Calculated properties

Calculations on AgSn4Se5 (I4/m) with r²SCAN+rVV10 yield a shear modulus of 22 GPa and a Young's modulus of 60 GPa.